Computed values

Calculations on Ti2FePt9 (P4/mmm) with PET-OMat-S (machine-learned potential) (remark: not the ground state) yield an average volume per atom of 15 A^3/atom.